First-principles data

crystal & symmetry & theory & remark & result \\
\hline
KIn2Cu3P2 & R-3m & PET-OMAD-S (machine-learned potential) & doubtful: the cell is unstable against strain in DFT & elastic constant C11 29.91 GPa; elastic constant C12 37.57 GPa; elastic constant C13 25.67 GPa; elastic constant C33 38.28 GPa; elastic constant C44 11.03 GPa \\
Cd3PbS4 & Pm-3m & DFT (PBEsol) & - & volume 21.1 Å³/atom \\